Computed values

Within r2SCAN, Ti2MoWCN [Imm2] (1 + 1 superlattice) is found to have an average distance d_avg from W to the 3 nearest atoms of 2.070 angstrom.